LaPdGa2 in R-3m by DFT (r2SCAN) -> intensity reflection coefficient at 450 nm 48 %, intensity reflection coefficient at 550 nm 42 %, intensity reflection coefficient at 633 nm 53 %, intensity reflection coefficient at 650 nm 55 %